{"compound": "In-Ga-Zn oxide (amorphous, 2:1:1 metal atomic ratio)", "system": "H atom (of a hydroxyl; nearest O at 0.992 and 1.74 Å; its O has Ga at 1.95 Å (which has 4 O), Zn at 2.08 Å (4 O), Zn at 2.10 Å (5 O)) at interstitial H (charge -1; as a hydroxyl; nearest metals Ga at 2.3 Å, Ga at 2.4 Å, Zn at 2.6 Å, Zn at 2.6 Å and Zn at 2.6 Å)", "method": "LAK on r2SCAN geometries", "remark": "such values missed their lab check, which had only other elements; a learned potential made the glass; it may ionize in a larger cell; metals trap two of the electrons, and in HSE06 such forms are almost never as stable as charge +1", "²H C_Q [MHz]": 0.207, "electric field gradient asymmetry parameter": 0.09}
{"compound": "In-Ga-Zn oxide (amorphous, 1:3:2 metal atomic ratio)", "system": "H atom (of a hydroxyl; nearest O at 0.998 and 1.61 Å; its O has Zn at 1.94 Å (which has 4 O), Zn at 1.98 Å (4 O), Zn at 2.16 Å (4 O)) at interstitial H (charge +1; as a hydroxyl; nearest metals Zn at 2.2 Å, Zn at 2.4 Å, Ga at 2.4 Å, Zn at 2.5 Å and Zn at 2.5 Å)", "method": "HSE06 on r2SCAN geometries", "remark": "such values missed their lab check, which had only other elements; a learned potential made the glass", "²H C_Q [MHz]": 0.195, "electric field gradient asymmetry parameter": 0.02}
{"compound": "amorphous InGaZnO4", "system": "H atom (neighbours Zn at 1.76 Å (which has 3 O), In at 1.89 Å (4 O); nearest O at 2.76 and 2.82 Å) at an O vacancy holding one H (charge +1; as H on metal; the missing O was bonded to 2 In, 1 Ga and 1 Zn; nearest metals In at 2.0 Å, Zn at 2.1 Å, Ga at 2.2 Å, In at 2.8 Å and Zn at 3.2 Å)", "method": "r2SCAN meta-GGA", "remark": "such values missed their lab check, which had only other elements; a learned potential made the glass", "²H C_Q [MHz]": 0.046, "electric field gradient asymmetry parameter": 0.49}
{"compound": "In-Ga-Zn oxide (amorphous, 2:2:1 metal atomic ratio)", "system": "H atom (of a hydroxyl; nearest O at 0.991 and 1.64 Å; its O has Zn at 1.92 Å (which has 4 O), In at 2.06 Å (5 O)) at interstitial H (charge -1; as a hydroxyl; nearest metals Zn at 2.4 Å, Ga at 2.5 Å, In at 2.5 Å, In at 3.0 Å and Ga at 3.2 Å)", "method": "r2SCAN meta-GGA", "remark": "such values missed their lab check, which had only other elements; a learned potential made the glass; it may ionize in a larger cell; metals trap two of the electrons, and in HSE06 such forms are almost never as stable as charge +1", "²H C_Q [MHz]": 0.208, "electric field gradient asymmetry parameter": 0.09}
{"compound": "In-Ga-Zn oxide (amorphous, 1:2:1 metal atomic ratio)", "system": "H atom (of a hydroxyl; nearest O at 0.971 and 2.02 Å; its O has Ga at 1.92 Å (which has 5 O), Zn at 2.07 Å (5 O)) at interstitial H (charge -1; as a hydroxyl; nearest metals Ga at 2.4 Å, Zn at 2.5 Å, Zn at 2.5 Å, In at 2.6 Å and Ga at 2.8 Å)", "method": "LAK on r2SCAN geometries", "remark": "such values missed their lab check, which had only other elements; a learned potential made the glass; metals trap two of the electrons, and in HSE06 such forms are almost never as stable as charge +1", "²H C_Q [MHz]": 0.272, "electric field gradient asymmetry parameter": 0.08}
{"compound": "amorphous indium gallium oxide with an atomic In:Ga ratio of 1:5", "system": "H atom (of a hydroxyl; nearest O at 0.965 and 2.31 Å; its O has Ga at 1.94 Å (which has 5 O), In at 2.18 Å (5 O)) at interstitial H (charge -1; as a hydroxyl; nearest metals Ga at 2.4 Å, Ga at 2.7 Å, In at 2.7 Å, Ga at 2.9 Å and Ga at 3.6 Å)", "method": "r2SCAN meta-GGA", "remark": "such values missed their lab check, which had only other elements; a learned potential made the glass; metals trap two of the electrons, and in HSE06 such forms are almost never as stable as charge +1; includes a lasting rearrangement of the glass", "²H C_Q [MHz]": 0.304, "electric field gradient asymmetry parameter": 0.06}
{"compound": "amorphous Ga-Zn oxide (Ga:Zn = 2:1)", "system": "H atom (neighbours Ga at 1.57 Å (which has 3 O), Zn at 1.88 Å (4 O); nearest O at 2.61 and 2.62 Å) at an O vacancy holding one H (charge +1; as H on metal; the missing O was bonded to 2 Ga and 1 Zn; nearest metals Ga at 1.8 Å, Zn at 2.0 Å, Ga at 2.5 Å, Zn at 3.1 Å and Ga at 3.3 Å)", "method": "HSE06 on r2SCAN geometries", "remark": "such values missed their lab check, which had only other elements; a learned potential made the glass", "²H C_Q [MHz]": 0.098, "electric field gradient asymmetry parameter": 0.04}
{"compound": "amorphous indium zinc oxide with an atomic In:Zn ratio of 1:2", "system": "H atom (neighbours In at 1.86 Å (which has 4 O), In at 1.99 Å (4 O); nearest O at 2.67 and 2.69 Å) at an O vacancy holding one H (charge +1; as H on metal; the missing O was bonded to 4 In; nearest metals In at 1.9 Å, In at 2.2 Å, In at 2.5 Å, Zn at 2.9 Å and In at 2.9 Å)", "method": "LAK on r2SCAN geometries", "remark": "such values missed their lab check, which had only other elements; a learned potential made the glass", "²H C_Q [MHz]": 0.052, "electric field gradient asymmetry parameter": 0.31}
{"compound": "amorphous Ga-Zn oxide (Ga:Zn = 5:1)", "system": "H atom (neighbours Ga at 1.57 Å (which has 3 O), Ga at 2.10 Å (4 O); nearest O at 2.46 and 2.71 Å) at interstitial H (charge -1; as H on metal; nearest metals Ga at 1.6 Å, Ga at 2.1 Å, Ga at 3.0 Å, Ga at 3.1 Å and Zn at 3.3 Å)", "method": "r2SCAN meta-GGA", "remark": "such values missed their lab check, which had only other elements; a learned potential made the glass; usually not the lowest form at this charge; includes a lasting rearrangement of the glass", "²H C_Q [MHz]": 0.073, "electric field gradient asymmetry parameter": 0.24}
{"compound": "In-Ga-Zn oxide (amorphous, 3:2:1 metal atomic ratio)", "system": "H atom (neighbours In at 1.79 Å (which has 4 O); nearest O at 2.69 and 2.86 Å) at an O vacancy holding one H (charge -1; as H on metal; the missing O was bonded to 2 In, 1 Ga and 1 Zn; nearest metals Ga at 2.1 Å, In at 2.1 Å, Zn at 2.4 Å, In at 2.5 Å and In at 3.6 Å)", "method": "HSE06 on r2SCAN geometries", "remark": "such values missed their lab check, which had only other elements; a learned potential made the glass; metals trap two of the electrons, and in HSE06 such forms are almost never as stable as charge +1; includes a lasting rearrangement of the glass", "²H C_Q [MHz]": 0.055, "electric field gradient asymmetry parameter": 0.02}
{"compound": "amorphous In-Ga-Zn oxide (In:Ga:Zn = 1:1:4)", "system": "H atom (of a hydroxyl; nearest O at 0.968 and 2.75 Å; its O has Ga at 1.94 Å (which has 5 O), Zn at 2.03 Å (4 O)) at interstitial H (charge +1; as a hydroxyl; nearest metals Ga at 2.5 Å, Zn at 2.5 Å, Zn at 2.6 Å, Zn at 2.7 Å and In at 2.8 Å)", "method": "LAK on r2SCAN geometries", "remark": "such values missed their lab check, which had only other elements; a learned potential made the glass", "²H C_Q [MHz]": 0.297, "electric field gradient asymmetry parameter": 0.06}
{"compound": "In-Ga-Zn oxide (amorphous, 1:1:2 metal atomic ratio)", "system": "H atom (neighbours Zn at 1.69 Å (which has 3 O), Zn at 1.72 Å (3 O); nearest O at 2.66 and 2.77 Å) at interstitial H (charge -1; as H on metal; nearest metals Zn at 1.7 Å, Zn at 1.7 Å, Zn at 2.7 Å, In at 2.9 Å and Zn at 3.0 Å)", "method": "r2SCAN meta-GGA", "remark": "such values missed their lab check, which had only other elements; a learned potential made the glass; usually not the lowest form at this charge", "²H C_Q [MHz]": 0.046, "electric field gradient asymmetry parameter": 0.61}